Within r²SCAN, cadmium telluride (CdTe) is found to have a lattice parameter along the a axis of 6.561 Å. When CdTe (F-43m) is measured, a = 6.477 Å (sphalerite, 298 K).